{"formula": "Bi1 Ca1 Pt4", "sg": "F-43m", "xc": "r²SCAN", "formation energy [eV/atom]": -0.6}
{"formula": "Mn1 N1 Zn1", "sg": "Cm", "xc": "r²SCAN", "formation energy [eV/atom]": -0.3}
{"formula": "Ga1 Nb2", "sg": "P42/mnm", "xc": "r²SCAN", "formation energy [eV/atom]": -0.4}
{"formula": "Al1 Mn1 O5 Si1", "sg": "Pnnm", "xc": "r2SCAN+U", "formation energy [eV/atom]": -2.9}
{"formula": "RhIrB", "sg": "P21/m", "xc": "r²SCAN", "formation energy [eV/atom]": -0.3}
{"formula": "Cu1 Mn1 Pt2", "sg": "P4/mmm", "xc": "r²SCAN", "formation energy [eV/atom]": -0.5}
{"formula": "Ag2 Rh3 Sr8", "sg": "Cmmm", "xc": "r²SCAN", "formation energy [eV/atom]": -0.2}
{"formula": "Ag2Sc2SnS6", "sg": "C2/m", "xc": "r²SCAN", "formation energy [eV/atom]": -1.1}
{"formula": "Ac1 O1 Pb1", "sg": "P4/nmm", "xc": "r2SCAN+rVV10", "formation energy [eV/atom]": -2.3}
{"formula": "Bi2 Ga1 Sn1", "sg": "P4/mmm", "xc": "r2SCAN+rVV10", "formation energy [eV/atom]": 0.2}
{"formula": "Al1 Mn2 Nb1", "sg": "P4/mmm", "xc": "r²SCAN", "formation energy [eV/atom]": -0.2}
{"formula": "In1 Ni1 Sm1", "sg": "P-62m", "xc": "r²SCAN", "formation energy [eV/atom]": -0.5}
{"formula": "Pb2O3", "sg": "Cmcm", "experiment": "Pb2O3 (P21/c): formation enthalpy -491.7 kJ/mol (298 K)", "xc": "r2SCAN+rVV10", "formation energy [eV/atom]": -1.1}
{"formula": "La1 Rh3 Sb1", "sg": "Cmcm", "xc": "r²SCAN", "formation energy [eV/atom]": -0.6}
{"formula": "Al3 Cu1 Nb12", "sg": "Pmmm", "xc": "r²SCAN", "formation energy [eV/atom]": -0.2}
{"formula": "Mo2 V1 W1", "sg": "P4/mmm", "xc": "r²SCAN", "formation energy [eV/atom]": -0.1}
{"formula": "C12H12HoNaO12", "sg": "C2221", "xc": "r2SCAN+rVV10", "formation energy [eV/atom]": -1.0}
{"formula": "Li3 Nd1 Pm2 Te6", "sg": "C2/m", "xc": "r2SCAN+rVV10", "formation energy [eV/atom]": -1.5}
{"formula": "In1 Pd4 Sb1", "sg": "Pnma", "xc": "r²SCAN", "formation energy [eV/atom]": -0.5}
{"formula": "Au1 F6 Pt1", "sg": "C2/c", "xc": "r²SCAN", "formation energy [eV/atom]": -1.2}
{"formula": "Nb2PTe2", "sg": "R-3m", "xc": "r2SCAN+rVV10", "formation energy [eV/atom]": -0.7}
{"formula": "Ag1 Li1 Se4 Tl2", "sg": "I-4", "xc": "r2SCAN+rVV10", "formation energy [eV/atom]": -0.5}
{"formula": "Br6 In1 Lu1", "sg": "C2", "xc": "r2SCAN+rVV10", "formation energy [eV/atom]": -1.5}
{"formula": "Al1 Ni3 Y4", "sg": "Pmm2", "xc": "r²SCAN", "formation energy [eV/atom]": -0.4}